Computed values

Formula & Space group & Case & Functional & Remark & Result \\
\hline
orthorhombic Pt3Ni5 & No. 65 & (110) facet, NiPt termination above NiPt and NiPt & DFT (r2SCAN) & - & work function 4.78 eV \\
orthorhombic Cu6BaGe2S8 & No. 57 & antisite germanium on the copper sublattice, site multiplicity 8, Wyckoff letter e, coordinates 0.44 0.59 0.55 & r2SCAN with HSE06 band edges & - & emission width at 300 K (electron capture at charge +1) 0.34 eV \\
Sr(NO3)2 & Pa-3 & interstitial O, in equilibrium with the phases into which the crystal would decompose & r2SCAN with HSE06 band edges & - & formation energy with Fermi level in mid gap 2.95 eV \\
cubic ordered Mg0.25Zn0.75Se & No. 215 & (100) facet, a half layer of Zn termination above 2 Se & DFT (r2SCAN) & - & tensile surface stress averaged over directions -0.3 N/m \\
hexagonal InY2 & No. 194 & (11-20) facet, InY2 termination above InY2 & DFT (r2SCAN) & - & outer atoms move out from slab middle (In) -0.09 Å \\
monoclinic MoAlO3 & No. 11 & neutral oxygen vacancy, 2e (0.26, 0.25, 0.39), O-rich environment & r2SCAN+U & - & defect formation energy 5.52 eV \\
triclinic WSrON2 & No. 1 & oxygen vacancy, 1a site (0.49, 0.0, 0.04), in equilibrium with the host's decomposition products & r2SCAN with HSE06 band edges & further charges may be stable & formation energy with Fermi level in mid gap -0.81 eV \\
monoclinic CdCa2I6 & No. 12 & - & hybrid DFT (HSE06) & - & calculated layer band gap 3.87 eV \\
monoclinic Y5Gd11O24 & No. 5 & (110) facet, GdO2 termination above Y2O2, GdO2, GdO3, 2 Gd and GdO3, from the bulk band edges & DFT (r2SCAN) & - & ionization energy 5.06 eV \\
hexagonal CuCaP & No. 194 & substitutional samarium impurity at the calcium site, under the most favorable growth conditions for the defect & r2SCAN with HSE06 band edges & - & formation energy with Fermi level at valence band top (charge +1) 0.56 eV; formation energy with Fermi level at valence band top (charge 0) 0.82 eV \\
α-MoO3 & Pnma & O vacancy, site 4c at 0.23 0.25 0.03, in equilibrium with the phases into which the crystal would decompose & r2SCAN+rVV10 with HSE06 band edges & further charges may be stable & formation energy with Fermi level in mid gap 0.79 eV \\
Sn0.242Zr0.758Se2 & No. 164 & statistically disordered mixed crystal & r2SCAN+rVV10 & - & volume 26.0 Å³/atom \\
tetragonal Mn2As & No. 129 & (101) facet, As termination above Mn & DFT (r2SCAN) & - & outer atoms move out from slab middle (As) -0.05 Å \\
monoclinic Zn2P2S6 & No. 12 & substitutional chlorine impurity at the sulfur site, Wyckoff position 8j (0.25, 0.33, 0.25) & r2SCAN+rVV10 with HSE06 band edges & - & transition level above valence band (+1/-1) 1.67 eV; transition level below conduction band (+1/-1) 1.51 eV \\
tetragonal V5Ge3 & No. 140 & (101) facet, V termination above Ge & DFT (r2SCAN) & - & outer atoms move out from slab middle (V) -0.29 Å \\
Cu2GaBS4 & I-4 & N on S's site & DD-RSH-CAM & further charges may be stable & transition level above valence band (0/-1) 1.14 eV; transition level below conduction band (0/-1) 2.40 eV \\